Computed values

Crystal; Space group; Functional; Nearest neighbours (Zn–Zn) [Å]; Nearest neighbours (Zr–Zn) [Å]
C15 Zn2Zr; Fd-3m; r2SCAN; 2.60; 3.05